1. 4H-ZnS, biaxially strained by -4.5% in the (0001) plane: revPBE+D3(BJ) (remark: doubtful) direction-averaged in-plane stress σip (positive for tension) -7.692 GPa
2. half-Heusler ZrCoSb (space group F-43m): PBE (remark: without LO-TO splitting) highest phonon wavenumber at q = 0 (without LO–TO splitting) 227 cm⁻¹
3. GaBAs2 (space group P3m1): PBE+D3 volume 18.5 Å³/atom
4. Sr2BiNbO6 (space group Pmm2): PBE (remark: doubtful) hole effective mass (harmonic mean over directions) 1.056 m_e
5. Rb2TaNbO6 (space group Pm): MACE-MPA-0+D3(BJ) (machine-learned potential) wavenumber of the lowest-lying optical phonon at the Brillouin zone centre (negative if imaginary) -97.69 cm⁻¹
6. Sr2PdAu3Ge4 (space group Ibam), ordering with Ibam symmetry, 50% of pairs unlike: r²SCAN volume 21.0 Å³/atom
7. HfZrTi2O8 (space group Pmmm), biaxially strained by +1% in the (001) plane: r²SCAN (remark: doubtful) me* 1.07 m_e
8. Mg3ZnO4 (space group Cmmm): PBEsol E_form -2.42 eV per atom
9. SnGe2Si3N8 (space group Pm), ε_biax = +2.4% in the (010) plane, all other strains zero: r²SCAN (remark: without LO-TO splitting) highest phonon wavenumber at q = 0 (without LO–TO splitting) 1008 cm⁻¹
10. cinnabar-type HgO: LDA (remark: doubtful: it includes the strain energy of another functional's geometry) relative energy vs. the Pnma polymorph 2.85 meV/atom
11. Na2Mn2AsSb (space group P4mm), uniaxially strained by +2.4% along [110], zero transverse strain: PBEsol mean distance to the closest neighbouring atom 2.743 Å, shortest Na–neighbor distance in the first coordination shell 3.111 Å, maximum first-shell bond length around sodium 3.701 Å
12. KLaNb2O6 (space group P4/mmm): SevenNet-l3i5 (machine-learned potential) bulk modulus B 167 GPa
13. SnSiO4 (space group F-43m): GW (G0W0 from PBE) computed direct gap Eg,dir 5.830 eV
14. MgCdGa2Al2O8 (space group Imm2), +2% [100] uniaxial strain: r²SCAN me* 0.31 m_e
15. Ru3NiSi4 (space group R3): PET-OMat-S (machine-learned potential) elastic stiffness coefficient c44 65.78 GPa
16. NaBiSe2 (space group R-3m): r²SCAN (remark: without LO-TO splitting) highest phonon wavenumber at q = 0 (without LO–TO splitting) 169 cm⁻¹